DFT results

[HSE06] monoclinic HfO2 (P21/c), Si on Hf's site next to W on Hf's site, net spin 1 μB at charge -1 and 2 μB at charge -2, in a metastable form at charge -2 (remark: may be a broken-symmetry spin state; the host also self-traps holes; such values missed their lab check): emission width at 0 K (hole capture at charge -2) = 0.58 eV
[r²SCAN ΔSCF on r²SCAN+rVV10 geometries] amorphous SiO₂ slab with 2.1 –OSiMe3/nm² and 2.1 OH/nm² on its surface, surface Si atom (bonded to O and 2 C, and to O of the adsorbate; 1.8 Å below the adsorbate-free surface's top heavy atom) beside reacted MeCHO (turned into C3H7O (with CH3 from the slab, on Si)), coverage 0.69 per nm² (remark: its lab check passed, but had no case like this; one small patch, and a learned potential made the glass; the surface is metastable, as it has a lower form; other products may be lower): core-level Si 2p3/2 binding energy (from the vacuum level of the adsorbate-free surface, calibrated to one measured line) = 106.18 eV, core-level Si 2p3/2 binding-energy shift (relative to the substrate's own line) = -2.21 eV, initial-state part of the Si 2p3/2 shift (relative to the substrate's own line) = -1.96 eV, final-state (screening) part of the Si 2p3/2 shift (relative to the substrate's own line) = -0.25 eV